Calculations on trigonal MgHg₂S₂Se in P3m1, #156 with LDA (VWN) yield a calculated band gap Eg of 0.00 eV.
Calculations on HfMoO5 in I4mm with GGA-PBE yield an E_f of -2.48 eV/atom.
Calculations on orthorhombic CoWP in Pnma, #62 with r2SCAN meta-GGA yield a unit cell dimension a of 5.757 Å, a unit-cell edge length b of 3.729 Å, a lattice parameter c of 6.686 Å, a density ρ of 12.67 g/cm^3, an average nearest-neighbor distance ⟨dNN⟩ of 2.232 Å and a shortest Co–neighbor distance in the first coordination shell of 2.168 Å.
Calculations on rhombohedral Zr₂TaNb₂N₅ in R3m, #160 with r2SCAN meta-GGA yield a density of states N(E) averaged over approximately EF ± 0.2 eV of 0.389 states/eV per atom.
With GGA-PBEsol, we obtain for tetragonal ScInO₃ in I4/mcm, #140 a V/N of 12.7 Å3/atom.
With WC, we obtain for tetragonal MnFe₂CoNi₈ in P4mm, #99 a density of states N(E) averaged over approximately EF ± 0.4 eV of 0.840 states/eV per atom, a spin polarization P close to the Fermi level of -39.67 % and a max. atomic spin moment ms of 3.212 μB.
Calculations on rhombohedral FeV₃O₇ in R-3, #148 with r2SCAN meta-GGA yield a net spin moment of 0.09 μ_B/atom.
Calculations on monoclinic In₂PAs in Cm, #8 (+2% strain applied along the [100] axis) with DFT-LDA yield an elastic strain energy of 2.712 meV per atom and a uniaxial stress (tension positive) of 1.674 GPa.